{"formula": "monoclinic CrNpSe₄", "sg": "P2/m, no. 10", "xc": "HSE", "computed band gap of the monolayer [eV]": 1.24}